{"formula": "ScLaS2", "sg": "R-3m, No. 166", "xc": "DFT (r2SCAN)", "bulk modulus [GPa]": 93}
{"formula": "AgLaCaSe3", "sg": "Cmcm, No. 63", "xc": "r²SCAN+rVV10", "bulk modulus [GPa]": 48}
{"formula": "Hg3Ca", "sg": "P6_3/mmc, No. 194", "xc": "DFT (r2SCAN)", "bulk modulus [GPa]": 44}
{"formula": "Ga4PdNi3Y2", "sg": "P-4m2, No. 115", "xc": "DFT (r2SCAN)", "bulk modulus [GPa]": 122}
{"formula": "AlCoMnNb", "sg": "F-43m, No. 216", "xc": "DFT (r2SCAN)", "bulk modulus [GPa]": 217}
{"formula": "Ca3TiTa3N8", "sg": "R-3m", "xc": "DFT (r2SCAN)", "bulk modulus [GPa]": 190}
{"formula": "Ga4Cu3RuY2", "sg": "P-4m2, No. 115", "xc": "DFT (r2SCAN)", "bulk modulus [GPa]": 114}
{"formula": "Ru2SrO8", "sg": "R-3, No. 148", "xc": "DFT (r2SCAN)", "bulk modulus [GPa]": 24}